r2SCAN on r2SCAN+rVV10 geometries run on amorphous HfO2 with 6.7 OH groups/nm², surface Hf atom (bonded to 6 O, and to N of the adsorbate; 3.0 Å below the adsorbate-free surface's top heavy atom) beside intact adsorbed aniline, surface coverage 0.84 nm⁻² (remark: one small patch, and a learned potential made the glass) finished: Bader charge of Hf (ground state) = 2.65 e, Bader charge of Hf (with the core hole, counting its charge) = 2.78 e